Calculated properties

- BePbSb$_{2}$ (space group #122), biaxial ε$_{∥}$ = +2%, (100) plane: DFT-PBEsol density of states within about 0.2 eV of the Fermi energy 0.153 states/eV per atom, elastic strain energy 4.443 meV/atom, mean in-plane stress (negative in compression) 1.244 GPa
- Mg2Sc2MoWO8 (space group C2/m), +1.5% uniaxial strain along [010]: DFT-HSE06 (remark: not the ground state) calculated minimum direct band gap 1.894 eV, uniaxial stress (tension positive) 3.283 GPa
- BaSr (space group #221): DFT (LDA) density of states within about 0.2 eV of the Fermi energy 1.213 states/eV per atom, mean Fermi speed 3.263 10⁵ m/s
- FeIr$_{7}$ (space group #225), under 10 GPa pressure: DFT-PBEsol (remark: not the ground state) lowest optical phonon frequency at Γ (imaginary shown as negative) 83.99 1/cm